Simulation summary

AM05 run on chalcopyrite-type CuPN2, Cu-site Nb, 1 of 10 replaced (remark: doubtful: it includes the strain energy of another functional's geometry) finished: ΔE_sub = 3.37 eV
r2SCAN+rVV10 run on C40 CrSi2 [No. 180], Cr-site vanadium, 1 of 9 replaced finished: ΔE_sub = -0.50 eV
DFT (PBEsol) run on ruthenium oxide RuO2 [No. 136], O-site Br, 1 of 16 replaced finished: ΔE_sub = 3.80 eV
vdW-DF3-opt2 run on Zr2Ru12Si7 [P-6], Na substituting for Zr (18-fold site), 1 in 4 (remark: doubtful: it includes the strain energy of another functional's geometry) finished: ΔE_sub = 3.31 eV
r2SCAN meta-GGA run on Pb2SeTe [No. 10], Se-site Sb (site 2 of 2), 1 of 6 replaced finished: ΔE_sub = 1.81 eV
MACE-MPA-0 (machine-learned potential) run on C15 UAl2, U-site Lu, 1 of 8 replaced finished: ΔE_sub = -0.85 eV
DFT (PBEsol) run on YbAu4 [C2/m], In substituting for Au, 1 in 24 finished: ΔE_sub = -0.14 eV
MS1 run on Ti-Pt compound Ti3Pt [No. 223], Ti-site Ga, 1 of 24 replaced (remark: doubtful: it includes the strain energy of another functional's geometry) finished: ΔE_sub = -0.08 eV
r2SCAN meta-GGA run on strontium tin oxide Sr2SnO4 [No. 138], Sn-site Ir, 1 of 4 replaced finished: ΔE_sub = 3.47 eV
DFT (PBEsol) run on Sc-Co-In compound Sc3CoIn [No. 194], Co-site Ni, 1 of 6 replaced finished: ΔE_sub = -0.14 eV
HSE06 hybrid DFT run on Y-Rh-In-Al compound Y3RhIn2Al3 [No. 157], Al-site Fe, 1 of 9 replaced finished: ΔE_sub = 1.32 eV
vdW-DF3-opt2 run on In4Te2SeS [No. 160], In-site Sn (site 1 of 4), 1 of 16 replaced (remark: doubtful: it includes the strain energy of another functional's geometry) finished: ΔE_sub = 0.85 eV
r2SCAN+D3(BJ)-ATM+SOC run on AgCuHgGeTe4 [I-4], Cd substituting for Hg, 1 in 5 (remark: doubtful: it includes the strain energy of another functional's geometry) finished: ΔE_sub = -0.55 eV
AM05 run on Ag2CuAsO4 [No. 1], O-site S (site 3 of 4), 1 of 16 replaced (remark: doubtful: it includes the strain energy of another functional's geometry) finished: ΔE_sub = 1.21 eV
r2SCAN-L run on layered perovskite Sr2VO4, Sr-site Lu, 1 of 10 replaced (remark: doubtful: it includes the strain energy of another functional's geometry) finished: ΔE_sub = -0.90 eV
r2SCAN meta-GGA run on MgBi2O6 [P42/mnm], Li substituting for Bi, 1 in 8 finished: ΔE_sub = 5.57 eV